* LiMnTiO4 (space group C2/c, monoclinic): r2SCAN+U quadrupole coupling size (Mn) 23.9 MHz, highest NQR line (Mn) 6.76 MHz, field gradient Vzz (Ti) -5.57 ×10²¹ V/m², field gradient's asymmetry (Ti) 0.53, quadrupole coupling size (Ti) 33.2 MHz, highest NQR line (Ti) 6.92 MHz
* SrCu4As2 (space group R-3m): DFT (r2SCAN) quadrupole coupling size (As) 0.769 MHz, highest NQR line (As) 0.384 MHz
* RbInSnCl6 (space group P312, trigonal): r2SCAN+rVV10 quadrupole coupling size (Cl) 19.2 MHz, highest NQR line (Cl) 10.6 MHz
* HfNbMn (space group Imma, orthorhombic): DFT (r2SCAN) quadrupole coupling size (Nb) 58.7 MHz, highest NQR line (Nb) 9.60 MHz, field gradient Vzz (Mn) 1.62 ×10²¹ V/m², field gradient's asymmetry (Mn) 0.52, quadrupole coupling size (Mn) 12.9 MHz, highest NQR line (Mn) 3.70 MHz
* MgAu8In2 (space group C2/m, monoclinic): DFT (r2SCAN) quadrupole coupling size (In) 111 MHz, highest NQR line (In) 17.1 MHz
* Rb3NaMn2Br8 (space group P-3m1, trigonal): r2SCAN+U+rVV10 quadrupole coupling size (Mn) 26.7 MHz, highest NQR line (Mn) 8.02 MHz
* Sr(OH)Cl·4H2O (space group P-1): r2SCAN+rVV10 quadrupole coupling size (Cl) 2.37 MHz, highest NQR line (Cl) 1.19 MHz
* SrCaBi (space group P4/nmm, tetragonal): r2SCAN+rVV10 quadrupole coupling size (Ca) 1.11 MHz, highest NQR line (Ca) 0.237 MHz, field gradient Vzz (Bi) 9.95 ×10²¹ V/m², field gradient's asymmetry (Bi) 0.00, quadrupole coupling size (Bi) 102 MHz, highest NQR line (Bi) 16.9 MHz
* BaCoNiP2 (space group I-4m2, tetragonal): DFT (r2SCAN) quadrupole coupling size (Co) 34.7 MHz, highest NQR line (Co) 7.43 MHz, field gradient Vzz (Ni) -0.29 ×10²¹ V/m², field gradient's asymmetry (Ni) 0.31, quadrupole coupling size (Ni) 1.12 MHz, highest NQR line (Ni) 0.571 MHz
* PdIn6Ge2 (space group P-62m, hexagonal): DFT (r2SCAN) quadrupole coupling size (Ge) 9.50 MHz, highest NQR line (Ge) 1.58 MHz
* gallium iodate (space group P63, hexagonal): DFT (r2SCAN) quadrupole coupling size (I) 929 MHz, highest NQR line (I) 275 MHz
* Mn3CrO8 (space group R-3m): r2SCAN+U+rVV10 quadrupole coupling size (Cr) 41.5 MHz, highest NQR line (Cr) 20.7 MHz